Calculated properties

formula & space group & case & functional & remark & result \\
\hline
GeO$_{8}$Ti$_{3}$ & Cm & - & PBE & - & volume per atom 11.9 A^3/atom \\
MnNd$_{6}$S$_{14}$Si$_{2}$ & P3 & - & PBE & - & volume per atom 22.5 A^3/atom \\
NaFeO2 & P41212 & started as P41212 & HSE06 & not the ground state & calculated energy gap 3.04 eV \\
AlZn & R$\bar{3}$m & - & optB88-vdW & - & volume per atom 16.2 A^3/atom \\
stannite Cu$_{2}$MnS$_{4}$Sn & - & +1.5% (001) biaxial strain & PBEsol & - & volume per atom 19.8 A^3/atom \\
Cr$_{15}$Ir$_{2}$Tb$_{2}$ & R$\bar{3}$m & - & PBE & - & ΔH$_{f}$ 0.16 eV per atom \\
Ba2AgSb & Fm-3m & +3% biaxial strain in the (001) plane, other dimensions held & PBEsol & without LO-TO splitting & highest Γ-point phonon frequency 84 cm-1 \\
hexagonal LiSbZn & - & P = 1.5 GPa & r2SCAN & - & calculated energy gap 0.82 eV \\